crystal	symmetry	method	remark	hole mass (harmonic mean over directions) [m_e]
GaAl3N4	C2/m	PBEsol	doubtful	0.807